{"formula": "regular Si-Si bond with added F near the SiO2/Si(001) interface (model 3)", "case": "1.6 Å into the Si from interface 1", "xc": "DFT-HSE06", "remark": "one site in one model; shallow levels aren't counted; the passivant doesn't stay bonded at the defect; the defect moves or rebonds away from this site", "ground-state charge state in the p-type limit (E_F at the Si VBM) [e]": 1, "q(E_F = E_C), Si [e]": -1}
{"formula": "interstitial H near the interfaces of HfO2 over SiO2 on Si(110)", "case": "2.7 Å into the amorphous SiO2 from interface 3, the second interface of SiO2 with HfO2, bonded to 1 O at charge +1, bonded to 2 Hf at charge -1", "xc": "DFT-r2SCAN", "remark": "one site in one model; shallow levels aren't counted; its depth differs with its charge", "ground-state charge state in the p-type limit (E_F at the Si VBM) [e]": 1, "q(E_F = E_C), Si [e]": -1}
{"formula": "nitrogen vacancy near the Si3N4/Si(001) interface", "case": "0.1 Å into the Si from interface 1", "xc": "HISS", "remark": "one site in one model; shallow levels aren't counted", "ground-state charge state in the p-type limit (E_F at the Si VBM) [e]": 1, "q(E_F = E_C), Si [e]": -1}
{"formula": "an O vacancy near the interface of Si2N2O on Si(001)", "case": "1.8 Å into the amorphous Si2N2O from interface 2, at a site bonded to 2 Si", "xc": "DFT-HSE06", "remark": "one site in one model; shallow levels aren't counted; a lower state of another sort isn't counted", "ground-state charge state in the p-type limit (E_F at the Si VBM) [e]": 2, "q(E_F = E_C), Si [e]": 0.00}
{"formula": "Si vacancy near the HfO2/Si(001) interface", "case": "1.7 Å into the Si from interface 1, the upper (001) face of Si against HfO2, at a site bonded to 4 Si", "xc": "DFT-r2SCAN", "remark": "one site in one model; shallow levels aren't counted; includes a wider rearrangement of the stack", "ground-state charge state in the p-type limit (E_F at the Si VBM) [e]": 1, "q(E_F = E_C), Si [e]": -1}
{"formula": "near-interface H interstitial in Si4O5N2/Si(001)", "case": "8.2 Å into the Si from interface 2, bonded to 2 Si at charge +1, bonded to 1 Si at charge -1", "xc": "DFT-HSE06", "remark": "one site in one model; shallow levels aren't counted", "ground-state charge state in the p-type limit (E_F at the Si VBM) [e]": 1, "q(E_F = E_C), Si [e]": -1}